Calculated properties

Compound & Space group & System & Theory & Remark & Result \\
\hline
Cd₂Au₂YMg & P3̄m1, trigonal & - & mBEEF & - & density of states within about 0.2 eV of the Fermi level 0.423 states/eV per atom \\
HgZn₂STe₂ & Imm2, orthorhombic & - & LDA & - & energy of formation -0.4 eV per atom \\
ordered Nb₂Te₀.₅Se₀.₅ & Imma, orthorhombic & - & HSE06+D3(BJ) & - & density of states within about 0.4 eV of the Fermi level 0.443 states/eV per atom; highest zone-centre vibration of the computed cell 275.2 cm⁻¹; energy of mixing from Nb2Se and Nb2Te in the P4/nmm structure 12.05 meV/atom \\
AgSc₃Mg₄ & Im3̄m, cubic & - & LDA (VWN) & doubtful: it includes the strain energy of another functional's geometry & energy of mixing from MgSc and MgAg in the Pm-3m structure 58.15 meV/atom \\
PbSiGe4 & Cc & - & GGA-PBEsol & - & energy of formation 0.1 eV per atom \\
ordered Cd₀.₅Hg₀.₅Te & P4̄m2, tetragonal & (2,2) superlattice & GGA-PBEsol & - & mean lattice thermal conductivity at 300 K 1.909 W/(m K); lattice thermal conductivity across the c axis at 300 K 2.037 W/(m K); mean lattice thermal conductivity at 300 K with a single isotope of each element 1.918 W/(m K) \\
CaAu4Ag2 & I4/mmm & - & WC & - & volume 19 Å³ per atom \\
Ga₅InSb₆ & R3, rhombohedral & - & GGA-PBEsol & - & energy of formation -0.1 eV per atom \\